According to rev-vdW-DF2, 4L-WS2 (AbA/CaC/AcA/CaC) (anion positions in capital letters, lowest atomic plane first) (remark: not checked against measurements; this method probably binds layers somewhat too strongly) has an interlayer binding energy per interface of 22.72 meV Å⁻².
According to rev-vdW-DF2, the AbA BcB CbC BaB polytype of 4-layer MoSe2 (anion positions in capital letters, lowest atomic plane first) (remark: not checked against measurements; sensitive to the choice of valence shells) has an interlayer binding energy per interface of 22.73 meV Å⁻².